Crystal  Case  Functional  Remark  Elastic constant C11 [GPa]  Elastic constant C12 [GPa]  Elastic constant C13 [GPa]  Elastic constant C33 [GPa]  Elastic constant C44 [GPa]
wurtzite-structure AlN containing 16.7 at.% calcium and 16.7 at.% zirconium relative to total cations  single-domain (0001) epitaxial film, +3% biaxial strain, alloy modeled by one Al$_{32}$Ca$_8$Zr$_8$N$_{48}$ SQS  r2SCAN meta-GGA  not checked against measurements  239  107  103  173  96